Calculated properties

amorphous SiO2 with 4.1 OH per nm², etch step (*O)3Si(OH) + HF(g) + HF(g) → (*O)2SiF(OH) + *OH + HF(g) (HF breaking the Si-O back bond, with a second HF as the proton's relay), at a site where one Si atom starts bonded to O at 1.60, O at 1.63, O at 1.64, O at 1.64 Å, 1.45 nm² cell | transition-state theory on HSE06-D3(BJ)//r2SCAN+rVV10 (remark: r2SCAN+rVV10 missed its lab check on barriers; one patch of a glass that a learned potential made; one site of one small amorphous model; the surface is metastable, as it has a lower form) | log10 of the rate constant (s⁻¹) from the adsorbed state at 25 °C -10.1 | log10 of the rate constant (s⁻¹) from the adsorbed state at 250 °C -0.6 | log10 of the rate constant (s⁻¹) from the adsorbed state at 600 °C 4.4